Simulation summary

(101) surface of α-cristobalite SiO₂ with a single-silanol density of 4.9 nm⁻², Ga atom (bonded to O and 2 C, and to O of the surface) of intact adsorbed GaMe2(OiPr), coverage 0.61 per nm²; r²SCAN+rVV10; Ga-O bond distance 1.91 Å; Ga-C bond distance 1.95 Å; length of the Ga-O bond to the substrate 2.14 Å; vertical offset Δz from the highest non-H atom of the pre-adsorption surface 1.7 Å